First-principles data

alpha-Al2O3, La_Al-C_O associate, in its lowest form at each charge / hybrid DFT (HSE06) (remark: the supercell may bias an open shell's anisotropy; its two charges lie on unlike sites or axes; not checked against measurements) / ε(0/-1) − E_VBM at ΔV/V = -1.5% (hydrostatic): 4.540 eV / ε(0/-1) − E_VBM at ΔV/V = +1.5% (hydrostatic): 4.418 eV / thermodynamic transition level ε(0/-1) relative to the valence band maximum under -2% biaxial strain in the (001) plane: 4.800 eV / thermodynamic transition level ε(0/-1) relative to the valence band maximum under +2% biaxial strain in the (001) plane: 3.949 eV / CTL (0/-1) from the valence band edge at -1% strain, [100] uniaxial loading, most favourable orientation: 4.623 eV / CTL (0/-1) from the valence band edge at +1% strain, [100] uniaxial loading, most favourable orientation: 4.469 eV
α-quartz SiO2, S_O-Al_Si associate, in its lowest form at each charge / hybrid DFT (HSE06) (remark: the supercell may bias an open shell's anisotropy; not checked against measurements) / ε(0/-1) − E_VBM at ΔV/V = -1.5% (hydrostatic): 2.977 eV / ε(0/-1) − E_VBM at ΔV/V = +1.5% (hydrostatic): 2.927 eV / thermodynamic transition level ε(0/-1) relative to the valence band maximum under -2% biaxial strain in the (001) plane: 3.021 eV / thermodynamic transition level ε(0/-1) relative to the valence band maximum under +2% biaxial strain in the (001) plane: 2.865 eV / CTL (0/-1) from the valence band edge at -1% strain, [100] uniaxial loading, most favourable orientation: 2.975 eV / CTL (0/-1) from the valence band edge at +1% strain, [100] uniaxial loading, most favourable orientation: 2.927 eV
zincblende GaP (F-43m), V_Ga-Te_P associate, in its lowest form at each charge / hybrid DFT (HSE06) (remark: the spin is unsure; not checked against measurements) / ε(0/-1) − E_VBM at ΔV/V = -1.5% (hydrostatic): 0.532 eV / ε(0/-1) − E_VBM at ΔV/V = +1.5% (hydrostatic): 0.581 eV / ε(0/-1) − E_VBM at +2% (001) biaxial strain, lowest-energy orientation: 0.500 eV / CTL (0/-1) from the valence band edge at -1% strain, [110] uniaxial loading, most favourable orientation: 0.472 eV / CTL (0/-1) from the valence band edge at +1% strain, [110] uniaxial loading, most favourable orientation: 0.527 eV
alpha-CaF2, O_F-La_Ca associate, in its lowest form at each charge / hybrid DFT (HSE06) (remark: the supercell may bias an open shell's anisotropy; not checked against measurements) / ε(+1/0) − E_VBM at ΔV/V = -1.5% (hydrostatic): 3.007 eV / ε(+1/0) − E_VBM at ΔV/V = +1.5% (hydrostatic): 3.033 eV / ε(+1/0) − E_VBM at -2% (001) biaxial strain, lowest-energy orientation: 2.976 eV / ε(+1/0) − E_VBM at +2% (001) biaxial strain, lowest-energy orientation: 3.019 eV / CTL (+1/0) from the valence band edge at -1% strain, [110] uniaxial loading, most favourable orientation: 3.016 eV / CTL (+1/0) from the valence band edge at +1% strain, [110] uniaxial loading, most favourable orientation: 3.021 eV
zincblende GaAs (F-43m), S_As-Ga_As associate, in its lowest form at each charge / hybrid DFT (HSE06) (remark: the spin is unsure) / ε(+1/0) − E_VBM at ΔV/V = -1.5% (hydrostatic): 0.229 eV / ε(+1/0) − E_VBM at ΔV/V = +1.5% (hydrostatic): 0.241 eV / ε(+1/0) − E_VBM at -2% (001) biaxial strain, lowest-energy orientation: 0.132 eV / ε(+1/0) − E_VBM at +2% (001) biaxial strain, lowest-energy orientation: 0.094 eV / CTL (+1/0) from the valence band edge at -1% strain, [110] uniaxial loading, most favourable orientation: 0.155 eV / CTL (+1/0) from the valence band edge at +1% strain, [110] uniaxial loading, most favourable orientation: 0.211 eV
wurtzite AlN (P63mc), O on N's site next to Zr on Al's site, in its lowest form at each charge / hybrid DFT (HSE06) (remark: the spin is unsure; not checked against measurements) / ε(+1/0) − E_VBM at ΔV/V = -1.5% (hydrostatic): 4.445 eV / ε(+1/0) − E_VBM at ΔV/V = +1.5% (hydrostatic): 4.411 eV / thermodynamic transition level ε(+1/0) relative to the valence band maximum under -2% biaxial strain in the (001) plane: 4.617 eV / thermodynamic transition level ε(+1/0) relative to the valence band maximum under +2% biaxial strain in the (001) plane: 4.232 eV / CTL (+1/0) from the valence band edge at -1% strain, [100] uniaxial loading, most favourable orientation: 4.438 eV / CTL (+1/0) from the valence band edge at +1% strain, [100] uniaxial loading, most favourable orientation: 4.380 eV
ordered Hf0.5Zr0.5O2 (Pc), W_Hf-Al_Zr associate, an ordered alloy, in its lowest form at each charge / hybrid DFT (HSE06) (remark: the supercell may bias an open shell's anisotropy; its two charges lie on unlike sites or axes; not checked against measurements) / ε(+1/0) − E_VBM at ΔV/V = -1.5% (hydrostatic): 3.339 eV / thermodynamic transition level ε(+1/0) relative to the valence band maximum under -2% biaxial strain in the (001) plane: 3.268 eV / ε(+1/0) − E_VBM under [100] uniaxial stress at -1% strain: 3.266 eV / ε(+1/0) − E_VBM under [100] uniaxial stress at +1% strain: 3.455 eV
zinc-blende InP (F-43m), C on P's site next to P on In's site, in its lowest form at each charge / hybrid DFT (HSE06) / ε(+1/0) − E_VBM at ΔV/V = -1.5% (hydrostatic): 1.319 eV / ε(+1/0) − E_VBM at ΔV/V = +1.5% (hydrostatic): 1.250 eV / ε(+1/0) − E_VBM at -2% (001) biaxial strain, lowest-energy orientation: 1.219 eV / ε(+1/0) − E_VBM at +2% (001) biaxial strain, lowest-energy orientation: 1.064 eV / CTL (+1/0) from the valence band edge at -1% strain, [110] uniaxial loading, most favourable orientation: 1.219 eV / CTL (+1/0) from the valence band edge at +1% strain, [110] uniaxial loading, most favourable orientation: 1.216 eV
monoclinic ZrO2 (P21/c), Mg on Zr's site next to Y on Zr's site, in its lowest form at each charge / hybrid DFT (HSE06) (remark: the pair may not be bound; its two charges lie on unlike sites or axes; not checked against measurements) / ε(-1/-3) − E_VBM at ΔV/V = -1.5% (hydrostatic): 1.657 eV / ε(-1/-3) − E_VBM at ΔV/V = +1.5% (hydrostatic): 1.598 eV / thermodynamic transition level ε(-1/-3) relative to the valence band maximum under -2% biaxial strain in the (001) plane: 1.761 eV / thermodynamic transition level ε(-1/-3) relative to the valence band maximum under +2% biaxial strain in the (001) plane: 1.571 eV / ε(-1/-3) − E_VBM under [100] uniaxial stress at -1% strain: 1.644 eV / ε(-1/-3) − E_VBM under [100] uniaxial stress at +1% strain: 1.611 eV
monoclinic HfO2 (P21/c), Ba on Hf's site next to interstitial F, in its lowest form at each charge / hybrid DFT (HSE06) (remark: not checked against measurements) / ε(-1/-3) − E_VBM at ΔV/V = -1.5% (hydrostatic): 2.282 eV / ε(-1/-3) − E_VBM at ΔV/V = +1.5% (hydrostatic): 2.177 eV / thermodynamic transition level ε(-1/-3) relative to the valence band maximum under +2% biaxial strain in the (001) plane: 2.289 eV / ε(-1/-3) − E_VBM under [100] uniaxial stress at -1% strain: 2.258 eV / ε(-1/-3) − E_VBM under [100] uniaxial stress at +1% strain: 2.181 eV
diamond (C), Si_C-Mg_C associate, in its lowest form at each charge / hybrid DFT (HSE06) / ε(+1/0) − E_VBM at ΔV/V = -1.5% (hydrostatic): 0.104 eV / ε(+1/0) − E_VBM at ΔV/V = +1.5% (hydrostatic): 0.159 eV / ε(+1/0) − E_VBM at -2% (001) biaxial strain, lowest-energy orientation: 0.034 eV / ε(+1/0) − E_VBM at +2% (001) biaxial strain, lowest-energy orientation: 0.096 eV / CTL (+1/0) from the valence band edge at -1% strain, [110] uniaxial loading, most favourable orientation: 0.074 eV / CTL (+1/0) from the valence band edge at +1% strain, [110] uniaxial loading, most favourable orientation: 0.092 eV
c-BN, V_B-Si_B associate, in its lowest form at each charge / hybrid DFT (HSE06) (remark: not checked against measurements) / ε(-1/-2) − E_VBM at ΔV/V = -1.5% (hydrostatic): 3.013 eV / ε(-1/-2) − E_VBM at ΔV/V = +1.5% (hydrostatic): 2.937 eV / ε(-1/-2) − E_VBM at -2% (001) biaxial strain, lowest-energy orientation: 2.959 eV / ε(-1/-2) − E_VBM at +2% (001) biaxial strain, lowest-energy orientation: 2.721 eV / CTL (-1/-2) from the valence band edge at -1% strain, [110] uniaxial loading, most favourable orientation: 2.975 eV / CTL (-1/-2) from the valence band edge at +1% strain, [110] uniaxial loading, most favourable orientation: 2.907 eV